DFT results

At the r2SCAN+rVV10 level, polar orthorhombic (Pca21) ZrO2 with Ge on 6.25% of the cation sites ((001) film at -1% biaxial strain, one quasi-random Zr30Ge2O64 cell, uniform polarization reversal with the polar and spacer layers swapping roles) shows a mean distance moved by the anions relative to the cations of 0.495 Å and a Z* of an anion averaged over its travel of -1.98 e. At the r2SCAN+rVV10 level, lanthanum-doped wurtzite Al0.67Sc0.33N (8.33% of cation sites) ((0001) film at +1% biaxial strain, one quasi-random Al28Sc16La4N48 cell, uniform polarization reversal through the layered hexagonal structure) shows a mean distance moved by the anions relative to the cations of 0.999 Å and a Z* of an anion averaged over its travel of -3.03 e. According to r2SCAN+rVV10, wurtzite ZnO with Be on 41.7% of the cation sites (stress-free, one quasi-random Zn28Be20O48 cell, uniform polarization reversal through the layered hexagonal structure) has a mean distance moved by the anions relative to the cations of 1.189 Å and a Z* of an anion averaged over its travel of -1.98 e. According to r2SCAN+rVV10, Si-substituted polar orthorhombic HfO2 (6.25% of cation sites) with plane-by-plane dopant filling of adjacent cation planes normal to the Pca2_1 c axis (stress-free, Hf30Si2O64 cell, uniform polarization reversal with oxygen crossing the cation planes, through Pbcm) has a mean distance moved by the anions relative to the cations of 0.774 Å and a Z* of an anion averaged over its travel of -2.03 e.